Calculated properties

According to PET-OMat-S (machine-learned potential), Li2CdSiSe4 (I-4) (-1.6% uniaxial strain along [100]) has a lowest optical phonon frequency at Γ (imaginary shown as negative) of 58.26 1/cm.
According to DFT-r2SCAN, CsAgSn2O3 (C2) has a lowest optical phonon frequency at Γ (imaginary shown as negative) of 36.51 1/cm, a one-third of the trace of the high-frequency dielectric tensor of 4.963 and a polarization-averaged long-wavelength refractive index of 2.228.
According to DFT-r2SCAN, BaMgTe2 (Cmcm) has a lowest optical phonon frequency at Γ (imaginary shown as negative) of -34.96 1/cm.
At the DFT-PBEsol level, CdAl4As4Se (R3m) shows a lowest optical phonon frequency at Γ (imaginary shown as negative) of 35.06 1/cm, a one-third of the trace of the high-frequency dielectric tensor of 9.240, a polarization-averaged long-wavelength refractive index of 3.040 and an optical anisotropy Δn (ne − no) of 0.045.
According to DFT-r2SCAN, PbGe2Si3N8 (R-3m) has a lowest optical phonon frequency at Γ (imaginary shown as negative) of 123.2 1/cm, a mean phonon thermal conductivity κph at a temperature of 300 K of 17.28 W/(m K), a phonon thermal conductivity perpendicular to the c-axis at 300 K of 16.20 W/(m K), a phonon thermal conductivity along the c-axis at 300 K of 19.44 W/(m K) and an average lattice thermal conductivity of the isotopically pure crystal at 300 K of 17.56 W/(m K).
At the DFT-r2SCAN level, Mg2NCl (P6_3/mmc) shows a lowest optical phonon frequency at Γ (imaginary shown as negative) of 56.41 1/cm, a mean phonon thermal conductivity κph at a temperature of 300 K of 10.68 W/(m K), a phonon thermal conductivity perpendicular to the c-axis at 300 K of 13.04 W/(m K), a phonon thermal conductivity along the c-axis at 300 K of 5.958 W/(m K) and an average lattice thermal conductivity of the isotopically pure crystal at 300 K of 11.23 W/(m K).
At the DFT-PBEsol level, L21 HfRh2Al shows a lowest optical phonon frequency at Γ (imaginary shown as negative) of 155.9 1/cm.
At the DFT-PBEsol level, Ag2CdSnTe4 (I-42m) shows a lowest optical phonon frequency at Γ (imaginary shown as negative) of 28.18 1/cm, a mean phonon thermal conductivity κph at a temperature of 300 K of 1.805 W/(m K), a phonon thermal conductivity perpendicular to the c-axis at 300 K of 1.845 W/(m K), a phonon thermal conductivity along the c-axis at 300 K of 1.723 W/(m K) and an average lattice thermal conductivity of the isotopically pure crystal at 300 K of 1.814 W/(m K).
At the PET-MAD-S 1.6 (machine-learned potential) level, K3NaN4F2 (Cm) shows a lowest optical phonon frequency at Γ (imaginary shown as negative) of 78.25 1/cm.
According to DFT-PBEsol, Y3Fe2Zn (P4/mmm) has a lowest optical phonon frequency at Γ (imaginary shown as negative) of 59.22 1/cm.
According to SevenNet-l3i5 (machine-learned potential), Ni2CuZn4 (I4/mmm) has a lowest optical phonon frequency at Γ (imaginary shown as negative) of 38.51 1/cm.
According to DFT-PBEsol, AlBN2 (P-4m2) (-0.75% biaxial strain in the (110) plane) has a lowest optical phonon frequency at Γ (imaginary shown as negative) of 421.8 1/cm, a mean phonon thermal conductivity κph at a temperature of 300 K of 128.5 W/(m K), a phonon thermal conductivity perpendicular to the c-axis at 300 K of 135.7 W/(m K), a phonon thermal conductivity along the c-axis at 300 K of 114.0 W/(m K) and an average lattice thermal conductivity of the isotopically pure crystal at 300 K of 131.6 W/(m K).
According to PET-OMat-S (machine-learned potential), D022-Mn3Ga (I4/mmm) (+2% uniaxial strain along [001], other dimensions held) has a lowest optical phonon frequency at Γ (imaginary shown as negative) of 179.6 1/cm.
At the DFT-PBEsol level, Zn4SeTe3 (R-3m) (on the lattice of Sn4SeTe3) shows a lowest optical phonon frequency at Γ (imaginary shown as negative) of -88.26 1/cm.
At the DFT-r2SCAN level, Cs2Pd2PtSe4 (Fmmm) (+1.5% biaxial strain in the (010) plane, other dimensions held) shows a lowest optical phonon frequency at Γ (imaginary shown as negative) of 41.12 1/cm, a one-third of the trace of the high-frequency dielectric tensor of 6.297 and a polarization-averaged long-wavelength refractive index of 2.509.
According to DFT-PBEsol, ZnGeO3 (R-3) (on the lattice of ZnHfO3) has a lowest optical phonon frequency at Γ (imaginary shown as negative) of 47.89 1/cm.
According to DFT-PBEsol, Zr2InGa (P4/mmm) has a lowest optical phonon frequency at Γ (imaginary shown as negative) of 98.24 1/cm.
According to DFT-HSE06, TiAl2Si (Cmcm) has a lowest optical phonon frequency at Γ (imaginary shown as negative) of 126.2 1/cm.
At the LC-ωPBE level, BaSrBiAsO6 (R3) shows a lowest optical phonon frequency at Γ (imaginary shown as negative) of 33.91 1/cm.
At the PBEsol0 level, Rb3BAs2 (C2/c) (at 3 GPa) shows a lowest optical phonon frequency at Γ (imaginary shown as negative) of 47.23 1/cm.
At the DFT-PBEsol level, Sr2PbS4 (P2_1/m) (on the lattice of Sr2GeS4) shows a lowest optical phonon frequency at Γ (imaginary shown as negative) of -83.83 1/cm.
At the PET-OMAD-S (machine-learned potential) level, ordered Mg0.75Zn0.25Se (P-43m) shows a lowest optical phonon frequency at Γ (imaginary shown as negative) of 64.99 1/cm.
According to DFT-PBEsol, MgZnCd5Te7 (Cm) (at 4 GPa) has a lowest optical phonon frequency at Γ (imaginary shown as negative) of 18.28 1/cm.
At the DFT-PBEsol level, Mg2Zn2S3Te (R3m) (+0.75% biaxial strain in the (0001) plane) shows a lowest optical phonon frequency at Γ (imaginary shown as negative) of 29.53 1/cm.
According to DFT-r2SCAN, ordered Ta0.5Nb0.5Mo3 (P4/mmm) (-1% biaxial strain in the (100) plane) has a lowest optical phonon frequency at Γ (imaginary shown as negative) of 130.1 1/cm.
According to DFT-r2SCAN, Ag2Te2Se (C2/m) (+3.6% shear strain between [100] and [010]) has a lowest optical phonon frequency at Γ (imaginary shown as negative) of 41.29 1/cm.
According to DFT-PBEsol, BaCdSe2O6 (R-3) (on the lattice of BaSrSe2O6) has a lowest optical phonon frequency at Γ (imaginary shown as negative) of 41.02 1/cm.
According to DFT-r2SCAN, CaAg2In (P4/mmm) has a lowest optical phonon frequency at Γ (imaginary shown as negative) of 40.70 1/cm.
According to DFT-r2SCAN, PbWO4 (I4_1/a) (on the lattice of CaWO4) has a lowest optical phonon frequency at Γ (imaginary shown as negative) of 29.81 1/cm.
According to DFT-PBEsol, ordered W0.25Mo0.75N (P3m1) has a lowest optical phonon frequency at Γ (imaginary shown as negative) of 49.97 1/cm.
At the PET-OMAD-S (machine-learned potential) level, LiBSiS4 (I-4) shows a lowest optical phonon frequency at Γ (imaginary shown as negative) of 112.3 1/cm, a mean phonon thermal conductivity κph at a temperature of 300 K of 7.532 W/(m K), a phonon thermal conductivity perpendicular to the c-axis at 300 K of 7.450 W/(m K), a phonon thermal conductivity along the c-axis at 300 K of 7.695 W/(m K) and an average lattice thermal conductivity of the isotopically pure crystal at 300 K of 7.600 W/(m K).
According to MACE-MPA-0 (machine-learned potential), W5Mo4 (I4/mmm) (at 5 GPa) has a lowest optical phonon frequency at Γ (imaginary shown as negative) of 118.4 1/cm.